Simulation summary

Formula  Space group  System  Theory  Remark  Result
TiSSe  -  2D sheet, bilayer, one layer rotated by 180°, Se directly above Se  PBE+D3(BJ)  doubtful  work function 5.48 eV
InNi2Ag  P4/mmm  -  MACE-MPA-0 (machine-learned potential)  -  elastic constant C44 85.16 GPa; highest zone-centre vibration of the computed cell 195.0 cm⁻¹; Poisson's ratio (Hill average) 0.341; longitudinal speed of sound in a polycrystal 4.303 km/s; transverse speed of sound in a polycrystal 2.114 km/s; elastic Debye temperature 288.0 K
LuAuGe  P63mc  -  DFT (LDA)  -  formation energy -0.84 eV/atom
Nb2VTaAs2P2  Pmm2  1/1 superlattice  PW91  -  density of states within about 0.4 eV of the Fermi level 0.317 states/eV per atom
Al2AsP  P3m1  3/3 superlattice  DFT (PBEsol)  -  calculated band gap 1.42 eV
NiCoPt2Fe2Mn2  Pm  1/1 superlattice  LAK  doubtful: the average over energy may be far from the value at the Fermi level itself, and can even change the other way  density of states within about 0.4 eV of the Fermi level 0.496 states/eV per atom
MoNbSe4  Cm  -  optB88-vdW  doubtful  density of states within about 0.4 eV of the Fermi level 0.515 states/eV per atom
Y2Te2Se  -  2D sheet, bilayer, parallel stacking, Te over Y  revPBE+D3(BJ)-ATM  -  calculated band gap 0.64 eV